{"compound": "rock salt HfN", "system": "Sn at the Hf position (SnHf), 1 in 27", "method": "r²SCAN", "remark": "doubtful", "substitutional energy [eV]": 6.57}
{"compound": "WMoO4", "system": "Ru substituting for Mo in a sheet, 1 in 6", "method": "AM05", "substitutional energy [eV]": 4.84}
{"compound": "Ga2AlN3 (gallium aluminum nitride)", "space_group": "P63mc", "system": "Pb at the Ga position (PbGa) (site 1 of 2), 1 in 12", "method": "r²SCAN", "substitutional energy [eV]": 4.59}
{"compound": "CsICl2", "space_group": "R-3m", "system": "S at the I position (SI), 1 in 8", "method": "PET-OMat-S+D3(BJ) (machine-learned potential)", "substitutional energy [eV]": 1.89}
{"compound": "In2SeS", "space_group": "Pm", "system": "Sb substituting for S (site 2 of 2), 1 in 8", "method": "r2SCAN+rVV10", "remark": "doubtful: it includes the strain energy of another functional's geometry", "substitutional energy [eV]": 2.18}
{"compound": "TiN (titanium nitride)", "space_group": "I4/mmm", "system": "C at the N position (CN), under +0.75% of biaxial strain in the (001) plane, 1 in 16", "method": "PBEsol", "substitutional energy [eV]": 1.79}
{"compound": "TiSnS3Se", "space_group": "P3m1", "system": "Br at the Se position (BrSe), 1 in 4", "method": "r²SCAN", "remark": "doubtful: it includes the strain energy of another functional's geometry", "substitutional energy [eV]": -0.48}
{"compound": "ordered Ta0.5Nb0.5C", "space_group": "P-6m2", "system": "O at the C position (OC) (next to 6 Ta), 1 in 16", "method": "SevenNet-0 (machine-learned potential)", "substitutional energy [eV]": -2.70}
{"compound": "Al6As4PSb", "space_group": "Cm", "system": "Ge at the Al position (GeAl) (site 5 of 6), 1 in 12", "method": "PBE", "substitutional energy [eV]": 1.41}
{"compound": "SnC3O8", "space_group": "C2", "system": "B at the C position (BC) (site 2 of 2), 1 in 6", "method": "PBEsol", "substitutional energy [eV]": -2.73}
{"compound": "ScRh3B (scandium rhodium boride)", "space_group": "R-3m", "system": "C at the B position (CB), 1 in 7", "method": "optB88-vdW", "remark": "doubtful: it includes the strain energy of another functional's geometry", "substitutional energy [eV]": 0.96}
{"compound": "ScGa2AlN4", "space_group": "P-42m", "system": "Pb substituting for Ga, 1 in 8", "method": "PBE", "remark": "doubtful: it includes the strain energy of another functional's geometry", "substitutional energy [eV]": 3.35}
{"compound": "ordered Ge0.25Si0.75O2", "space_group": "Cmmm", "system": "Ga at the Si position (GaSi) (site 2 of 2), 1 in 6", "method": "revPBE+D3(BJ)", "remark": "doubtful: it includes the strain energy of another functional's geometry", "substitutional energy [eV]": 4.40}
{"compound": "half-Heusler TiPtGe", "system": "Au at the Pt position (AuPt), 1 in 8", "method": "PBE", "substitutional energy [eV]": 2.21}
{"compound": "beta-Si3N4", "system": "Sb at the Si position (SbSi), 1 in 12", "method": "vdW-DF-C09", "remark": "doubtful: it includes the strain energy of another functional's geometry", "substitutional energy [eV]": 7.29}
{"compound": "BaMg2P2 (barium magnesium phosphide)", "space_group": "P-3m1", "system": "Ag at the Mg position (AgMg), 1 in 12", "method": "PET-OMAD-S (machine-learned potential)", "substitutional energy [eV]": 1.47}